According to transition-state theory on r²SCAN+rVV10, the reaction C4H9S* → C4H9* + S* at a full inhibitor layer of butanethiol (bound by BuSH → C4H9S* + ½ H2; 5.6 per nm²) on bare Cu(110) (1.08 nm² cell) (remark: this method missed its lab check on layers' densities and losses; a surface atom is also pulled from its site; other bonds change too; the products may lie far above their lowest places; with estimated vibrations) has a log10 of the backward rate constant (s⁻¹) at 250 °C of 6.1.